Calculated properties

Formula  Symmetry  System  Method  Remark  Result
NH4Be2(BO3)F2  R3, #146  n-type carriers  HSE06 + SOC  -  900 K Seebeck coefficient when doped to 1e+18 carriers per cubic centimeter -566 μV K⁻¹; 900 K Seebeck coefficient when doped to 1e+19 carriers per cubic centimeter -368 μV K⁻¹; 900 K Seebeck coefficient when doped to 1e+20 carriers per cubic centimeter -182 μV K⁻¹
CsIOF4  Pnma  electrons  r2SCAN + SOC  The electrons are so heavy that they may hop rather than move in bands, which the calculation assumes  900 K Seebeck coefficient when doped to 1e+18 carriers per cubic centimeter -779 μV K⁻¹; 900 K Seebeck coefficient when doped to 1e+19 carriers per cubic centimeter -581 μV K⁻¹; 900 K Seebeck coefficient when doped to 1e+20 carriers per cubic centimeter -382 μV K⁻¹; 900 K Seebeck coefficient when doped to 1e+21 carriers per cubic centimeter -178 μV K⁻¹
ferroelectric LiTaO3  R3c, #161  n-type carriers  r2SCAN + SOC  -  900 K Seebeck coefficient when doped to 1e+18 carriers per cubic centimeter -815 μV K⁻¹; 900 K Seebeck coefficient when doped to 1e+19 carriers per cubic centimeter -617 μV K⁻¹; 900 K Seebeck coefficient when doped to 1e+20 carriers per cubic centimeter -419 μV K⁻¹; 900 K Seebeck coefficient when doped to 1e+21 carriers per cubic centimeter -223 μV K⁻¹
P2S7  P-1, #2  n-type carriers  HSE06 + SOC  -  900 K Seebeck coefficient when doped to 1e+18 carriers per cubic centimeter -712 μV K⁻¹; 900 K Seebeck coefficient when doped to 1e+19 carriers per cubic centimeter -514 μV K⁻¹; 900 K Seebeck coefficient when doped to 1e+20 carriers per cubic centimeter -317 μV K⁻¹; 900 K Seebeck coefficient when doped to 1e+21 carriers per cubic centimeter -136 μV K⁻¹
Sr3Al2O6  I4/mmm, #139  hole-type charge carriers  HSE06 + SOC  -  900 K Seebeck coefficient when doped to 1e+18 carriers per cubic centimeter 692 μV K⁻¹; 900 K Seebeck coefficient when doped to 1e+19 carriers per cubic centimeter 494 μV K⁻¹; 900 K Seebeck coefficient when doped to 1e+20 carriers per cubic centimeter 298 μV K⁻¹; 900 K Seebeck coefficient when doped to 1e+21 carriers per cubic centimeter 125 μV K⁻¹
cubic CaTa2O6  -  hole-type charge carriers  r2SCAN + SOC  -  900 K Seebeck coefficient when doped to 1e+18 carriers per cubic centimeter 864 μV K⁻¹; 900 K Seebeck coefficient when doped to 1e+19 carriers per cubic centimeter 666 μV K⁻¹; 900 K Seebeck coefficient when doped to 1e+20 carriers per cubic centimeter 467 μV K⁻¹; 900 K Seebeck coefficient when doped to 1e+21 carriers per cubic centimeter 270 μV K⁻¹
BiZnO2F  P4mm, #99  hole-type charge carriers  HSE06 + SOC  -  900 K Seebeck coefficient when doped to 1e+18 carriers per cubic centimeter 704 μV K⁻¹; 900 K Seebeck coefficient when doped to 1e+19 carriers per cubic centimeter 505 μV K⁻¹; 900 K Seebeck coefficient when doped to 1e+20 carriers per cubic centimeter 307 μV K⁻¹; 900 K Seebeck coefficient when doped to 1e+21 carriers per cubic centimeter 117 μV K⁻¹
Zn2OSe  I-42d, #122  hole-type charge carriers  HSE06 + SOC  -  900 K Seebeck coefficient when doped to 1e+18 carriers per cubic centimeter 810 μV K⁻¹; 900 K Seebeck coefficient when doped to 1e+19 carriers per cubic centimeter 611 μV K⁻¹; 900 K Seebeck coefficient when doped to 1e+20 carriers per cubic centimeter 413 μV K⁻¹; 900 K Seebeck coefficient when doped to 1e+21 carriers per cubic centimeter 217 μV K⁻¹
YScN2  R-3m, #166  hole-type charge carriers  HSE06 + SOC  -  900 K Seebeck coefficient when doped to 1e+18 carriers per cubic centimeter 536 μV K⁻¹; 900 K Seebeck coefficient when doped to 1e+19 carriers per cubic centimeter 455 μV K⁻¹; 900 K Seebeck coefficient when doped to 1e+20 carriers per cubic centimeter 265 μV K⁻¹; 900 K Seebeck coefficient when doped to 1e+21 carriers per cubic centimeter 107 μV K⁻¹
AgBi2RhO6  R3, #146  hole-type charge carriers  HSE06 + SOC  -  900 K Seebeck coefficient when doped to 1e+18 carriers per cubic centimeter -153 μV K⁻¹; 900 K Seebeck coefficient when doped to 1e+19 carriers per cubic centimeter 380 μV K⁻¹; 900 K Seebeck coefficient when doped to 1e+20 carriers per cubic centimeter 398 μV K⁻¹; 900 K Seebeck coefficient when doped to 1e+21 carriers per cubic centimeter 203 μV K⁻¹
AgCdGaTe3  Cm, #8  n-type carriers  r2SCAN + SOC  The undoped crystal's own electrons and holes change the coefficient by 10 μV/K or more up to 10¹⁸ per cm³ at 600 K and up to 10¹⁹ at 900 K, and the second set's often at heavier doping and lower temperature too. Those values hang on the gap, and on giving electrons and holes the same relaxation time. r2SCAN usually makes a gap too narrow. HSE06 gives these bands a gap of 0.61 eV  900 K Seebeck coefficient when doped to 1e+18 carriers per cubic centimeter -123 μV K⁻¹; 900 K Seebeck coefficient when doped to 1e+19 carriers per cubic centimeter -211 μV K⁻¹; 900 K Seebeck coefficient when doped to 1e+20 carriers per cubic centimeter -169 μV K⁻¹
Ba2ZnMoO6  Fm-3m, #225  hole-type charge carriers  r2SCAN + SOC  -  900 K Seebeck coefficient when doped to 1e+18 carriers per cubic centimeter 856 μV K⁻¹; 900 K Seebeck coefficient when doped to 1e+19 carriers per cubic centimeter 658 μV K⁻¹; 900 K Seebeck coefficient when doped to 1e+20 carriers per cubic centimeter 459 μV K⁻¹; 900 K Seebeck coefficient when doped to 1e+21 carriers per cubic centimeter 262 μV K⁻¹
SrTa2O6  P-31m, #162  hole-type charge carriers  HSE06 + SOC  -  900 K Seebeck coefficient when doped to 1e+18 carriers per cubic centimeter 854 μV K⁻¹; 900 K Seebeck coefficient when doped to 1e+19 carriers per cubic centimeter 656 μV K⁻¹; 900 K Seebeck coefficient when doped to 1e+20 carriers per cubic centimeter 458 μV K⁻¹; 900 K Seebeck coefficient when doped to 1e+21 carriers per cubic centimeter 261 μV K⁻¹
alpha-MoO3  Pnma  electrons  HSE06 + SOC  -  900 K Seebeck coefficient when doped to 1e+18 carriers per cubic centimeter -730 μV K⁻¹; 900 K Seebeck coefficient when doped to 1e+19 carriers per cubic centimeter -532 μV K⁻¹; 900 K Seebeck coefficient when doped to 1e+20 carriers per cubic centimeter -335 μV K⁻¹; 900 K Seebeck coefficient when doped to 1e+21 carriers per cubic centimeter -148 μV K⁻¹
SrAl2Se4  Cccm  electrons  r2SCAN + SOC  -  900 K Seebeck coefficient when doped to 1e+18 carriers per cubic centimeter -681 μV K⁻¹; 900 K Seebeck coefficient when doped to 1e+19 carriers per cubic centimeter -484 μV K⁻¹; 900 K Seebeck coefficient when doped to 1e+20 carriers per cubic centimeter -292 μV K⁻¹; 900 K Seebeck coefficient when doped to 1e+21 carriers per cubic centimeter -124 μV K⁻¹
PbFCl-type NdSF  -  n-type carriers  r2SCAN + SOC  -  900 K Seebeck coefficient when doped to 1e+18 carriers per cubic centimeter -532 μV K⁻¹; 900 K Seebeck coefficient when doped to 1e+19 carriers per cubic centimeter -336 μV K⁻¹; 900 K Seebeck coefficient when doped to 1e+20 carriers per cubic centimeter -154 μV K⁻¹
Ge3Te2Se  P3m1, #156  hole-type charge carriers  HSE06 + SOC  -  900 K Seebeck coefficient when doped to 1e+18 carriers per cubic centimeter -20 μV K⁻¹; 900 K Seebeck coefficient when doped to 1e+19 carriers per cubic centimeter 340 μV K⁻¹; 900 K Seebeck coefficient when doped to 1e+20 carriers per cubic centimeter 228 μV K⁻¹; 900 K Seebeck coefficient when doped to 1e+21 carriers per cubic centimeter 99 μV K⁻¹
MgInAlF6  P312, #149  hole-type charge carriers  HSE06 + SOC  -  900 K Seebeck coefficient when doped to 1e+18 carriers per cubic centimeter 773 μV K⁻¹; 900 K Seebeck coefficient when doped to 1e+19 carriers per cubic centimeter 574 μV K⁻¹; 900 K Seebeck coefficient when doped to 1e+20 carriers per cubic centimeter 377 μV K⁻¹; 900 K Seebeck coefficient when doped to 1e+21 carriers per cubic centimeter 187 μV K⁻¹
SrAlB3O7  Cmme  electrons  r2SCAN + SOC  -  900 K Seebeck coefficient when doped to 1e+18 carriers per cubic centimeter -623 μV K⁻¹; 900 K Seebeck coefficient when doped to 1e+19 carriers per cubic centimeter -426 μV K⁻¹; 900 K Seebeck coefficient when doped to 1e+20 carriers per cubic centimeter -237 μV K⁻¹; 900 K Seebeck coefficient when doped to 1e+21 carriers per cubic centimeter -93 μV K⁻¹
PbFCl-type CaHCl  P4/nmm  electrons  r2SCAN + SOC  -  900 K Seebeck coefficient when doped to 1e+18 carriers per cubic centimeter -594 μV K⁻¹; 900 K Seebeck coefficient when doped to 1e+19 carriers per cubic centimeter -396 μV K⁻¹; 900 K Seebeck coefficient when doped to 1e+20 carriers per cubic centimeter -208 μV K⁻¹; 900 K Seebeck coefficient when doped to 1e+21 carriers per cubic centimeter -73 μV K⁻¹
CaScO(AsO4)  C2/c, #15  hole-type charge carriers  r2SCAN + SOC  -  900 K Seebeck coefficient when doped to 1e+18 carriers per cubic centimeter 795 μV K⁻¹; 900 K Seebeck coefficient when doped to 1e+19 carriers per cubic centimeter 596 μV K⁻¹; 900 K Seebeck coefficient when doped to 1e+20 carriers per cubic centimeter 398 μV K⁻¹; 900 K Seebeck coefficient when doped to 1e+21 carriers per cubic centimeter 199 μV K⁻¹
Ag4P2S7  C2/c  holes  r2SCAN + SOC  -  900 K Seebeck coefficient when doped to 1e+18 carriers per cubic centimeter 716 μV K⁻¹; 900 K Seebeck coefficient when doped to 1e+19 carriers per cubic centimeter 518 μV K⁻¹; 900 K Seebeck coefficient when doped to 1e+20 carriers per cubic centimeter 320 μV K⁻¹; 900 K Seebeck coefficient when doped to 1e+21 carriers per cubic centimeter 126 μV K⁻¹
CaLa2O4  Pnma, #62  hole-type charge carriers  r2SCAN + SOC  -  900 K Seebeck coefficient when doped to 1e+18 carriers per cubic centimeter 762 μV K⁻¹; 900 K Seebeck coefficient when doped to 1e+19 carriers per cubic centimeter 564 μV K⁻¹; 900 K Seebeck coefficient when doped to 1e+20 carriers per cubic centimeter 366 μV K⁻¹; 900 K Seebeck coefficient when doped to 1e+21 carriers per cubic centimeter 175 μV K⁻¹
Sr3PN  Pm-3m  electrons  r2SCAN + SOC  The undoped crystal's own electrons and holes change the coefficient by 10 μV/K or more up to 10¹⁸ per cm³ at 900 K, and the second set's often at heavier doping and lower temperature too. Those values hang on the gap, and on giving electrons and holes the same relaxation time. r2SCAN usually makes a gap too narrow. HSE06 gives these bands a gap of 1.29 eV  900 K Seebeck coefficient when doped to 1e+18 carriers per cubic centimeter -381 μV K⁻¹; 900 K Seebeck coefficient when doped to 1e+19 carriers per cubic centimeter -381 μV K⁻¹; 900 K Seebeck coefficient when doped to 1e+20 carriers per cubic centimeter -198 μV K⁻¹; 900 K Seebeck coefficient when doped to 1e+21 carriers per cubic centimeter -71 μV K⁻¹